Computed values

* largely disordered Pb gate on HfO$_2$, with 2 O/nm² at the interface: DFT (r2SCAN) (remark: a learned potential made the glass) separated-electrode WF 4.691 eV, unrelaxed W$_{sep}$ 2.234 J/m^2
* crystalline MoNb on amorphous HfO2 with 7 O/nm² between them: DFT (r2SCAN) (remark: a learned potential made the glass) separated-electrode WF 5.158 eV, unrelaxed W$_{sep}$ 2.517 J/m^2
* crystalline Hf3Ti on amorphous HfO2 with 7 O/nm² between them: DFT (r2SCAN) (remark: a learned potential made the glass) separated-electrode WF 4.079 eV, unrelaxed W$_{sep}$ 2.695 J/m^2
* crystalline TaAlC2 on amorphous ZrO2 with 2 O/nm² between them: DFT (r2SCAN) (remark: a learned potential made the glass) separated-electrode WF 4.913 eV, unrelaxed W$_{sep}$ 3.621 J/m^2
* crystalline W$_3$Al gate on Al$_2$O$_3$, with 2 O/nm² at the interface: DFT (r2SCAN) (remark: a learned potential made the glass) separated-electrode WF 4.898 eV, unrelaxed W$_{sep}$ 1.966 J/m^2
* crystalline MoNi gate on HfO$_2$: DFT (r2SCAN) (remark: a learned potential made the glass) separated-electrode WF 4.283 eV, unrelaxed W$_{sep}$ 2.599 J/m^2
* crystalline W$_3$VN$_4$ gate on ZrO$_2$, with 2 O/nm² at the interface: DFT (r2SCAN) (remark: a learned potential made the glass) separated-electrode WF 4.901 eV, unrelaxed W$_{sep}$ 3.395 J/m^2
* Ru3Tl on amorphous Al2O3: DFT (r2SCAN) (remark: a learned potential made the glass) separated-electrode WF 4.126 eV, unrelaxed W$_{sep}$ 0.524 J/m^2
* crystalline NbScC2 on amorphous Al2O3 with 4.5 O/nm² between them: DFT (r2SCAN) (remark: a learned potential made the glass) separated-electrode WF 4.765 eV
* crystalline TcW on amorphous HfSiO4 with 4.5 O/nm² between them: DFT (r2SCAN) (remark: a learned potential made the glass) separated-electrode WF 5.181 eV, unrelaxed W$_{sep}$ 1.355 J/m^2
* Sr$_3$Si gate on Al$_2$O$_3$: DFT (r2SCAN) (remark: a learned potential made the glass) separated-electrode WF 2.614 eV
* crystalline Zr3ScN4 on amorphous ZrO2 with 4.5 O/nm² between them: DFT (r2SCAN) (remark: a learned potential made the glass) separated-electrode WF 5.345 eV
* crystalline W$_3$Al gate on ZrO$_2$, with 4.5 O/nm² at the interface: DFT (r2SCAN) (remark: a learned potential made the glass) separated-electrode WF 5.004 eV, unrelaxed W$_{sep}$ 2.319 J/m^2
* largely disordered Tc$_3$Zr gate on Al$_2$O$_3$, with 7 O/nm² at the interface: DFT (r2SCAN) (remark: a learned potential made the glass) separated-electrode WF 4.568 eV
* largely disordered PtTi on amorphous HfO2 with 2 O/nm² between them: DFT (r2SCAN) (remark: a learned potential made the glass) separated-electrode WF 4.257 eV, unrelaxed W$_{sep}$ 4.711 J/m^2
* crystalline Ta$_3$TiN$_4$ gate on HfO$_2$: DFT (r2SCAN) (remark: a learned potential made the glass) separated-electrode WF 5.107 eV, unrelaxed W$_{sep}$ 1.025 J/m^2
* Sr$_3$Mo gate on ZrO$_2$: DFT (r2SCAN) (remark: a learned potential made the glass) separated-electrode WF 2.763 eV
* largely disordered Mo$_3$Ca gate on Al$_2$O$_3$, with 7 O/nm² at the interface: DFT (r2SCAN) (remark: a learned potential made the glass) separated-electrode WF 3.088 eV
* Pb$_3$Sn gate on ZrO$_2$: DFT (r2SCAN) (remark: a learned potential made the glass) separated-electrode WF 3.945 eV, unrelaxed W$_{sep}$ 0.296 J/m^2
* largely disordered Hf$_3$Pt gate on HfO$_2$, with 4.5 O/nm² at the interface: DFT (r2SCAN) (remark: a learned potential made the glass) separated-electrode WF 3.947 eV
* crystalline Ta on amorphous Al2O3: DFT (r2SCAN) (remark: a learned potential made the glass) separated-electrode WF 4.744 eV, unrelaxed W$_{sep}$ 3.419 J/m^2
* crystalline Ta$_3$NbN$_4$ gate on HfO$_2$: DFT (r2SCAN) (remark: a learned potential made the glass) separated-electrode WF 5.065 eV, unrelaxed W$_{sep}$ 1.042 J/m^2
* crystalline Zr$_3$Hf gate on HfO$_2$: DFT (r2SCAN) (remark: a learned potential made the glass) separated-electrode WF 3.863 eV, unrelaxed W$_{sep}$ 3.996 J/m^2
* crystalline Ru$_3$Re gate on Al$_2$O$_3$: DFT (r2SCAN) (remark: a learned potential made the glass) separated-electrode WF 4.964 eV, unrelaxed W$_{sep}$ 1.402 J/m^2
* crystalline RuZn on amorphous HfO2 with 7 O/nm² between them: DFT (r2SCAN) (remark: a learned potential made the glass) separated-electrode WF 5.364 eV, unrelaxed W$_{sep}$ 2.200 J/m^2
* crystalline HfV on amorphous Al2O3: DFT (r2SCAN) (remark: a learned potential made the glass) separated-electrode WF 3.812 eV, unrelaxed W$_{sep}$ 4.318 J/m^2
* crystalline Ti3TaC4 on amorphous ZrO2 with 7 O/nm² between them: DFT (r2SCAN) (remark: a learned potential made the glass) separated-electrode WF 5.468 eV
* largely disordered Hf$_3$Cr gate on Al$_2$O$_3$, with 4.5 O/nm² at the interface: DFT (r2SCAN) (remark: a learned potential made the glass) separated-electrode WF 3.656 eV
* CdIr gate on HfSiO$_4$: DFT (r2SCAN) (remark: a learned potential made the glass) separated-electrode WF 3.857 eV, unrelaxed W$_{sep}$ 0.636 J/m^2
* largely disordered Pb on amorphous Al2O3 with 7 O/nm² between them: DFT (r2SCAN) (remark: a learned potential made the glass) separated-electrode WF 4.431 eV
* crystalline Hf gate on HfO$_2$, with 4.5 O/nm² at the interface: DFT (r2SCAN) (remark: a learned potential made the glass) separated-electrode WF 4.055 eV, unrelaxed W$_{sep}$ 3.615 J/m^2
* Lu$_3$Cd gate on ZrO$_2$: DFT (r2SCAN) (remark: a learned potential made the glass) separated-electrode WF 3.152 eV, unrelaxed W$_{sep}$ 4.891 J/m^2